Calculated properties

Compound & Space group & System & experiment & Theory & Computed band-gap energy [eV] \\
\hline
monoclinic ordered Ta0.5Nb0.5P & Cm & - & - & HSE & 0.0 \\
orthorhombic platinum silicide (001) surface & - & slab thickness = 11.8 Å & bulk PtSi (B31, Pnma): band gap = 0 eV (a metal, no gap) & optB86b-vdW & 0.0 \\
indium arsenide (InAs) & - & thin (110)-oriented layer, t ≈ 9 Å, outermost As atoms replaced with Sb & - & HSE06@PBE & 1.2 \\
monoclinic Mg2GeSiN4 & Pc & - & - & HSE06@PBE & 4.7 \\